With HSE, we obtain for a near-interfacial silicon vacancy in a SiO2/Si0.75Ge0.25 heterostructure ((001) orientation, Si0.75Ge0.25 strained in plane to match silicon) (z = 3.5 Å into Si0.75Ge0.25, with z = 0 at interface 1, site surrounded by 1 Ge and 3 Si nearest neighbours) (remark: one site in one model; a metastable level; the defect moves or rebonds away from this site; a nearby site is lower; a lower state of another sort isn't counted; this method missed its lab check) a transition level above valence band of Si0.75Ge0.25 (+2/+1) of 0.00 eV, a transition level below conduction band of Si0.75Ge0.25 (+2/+1) of 0.92 eV, a transition level above valence band of amorphous SiO2 (+2/+1) of 3.73 eV and a transition level below conduction band of amorphous SiO2 (+2/+1) of 3.74 eV.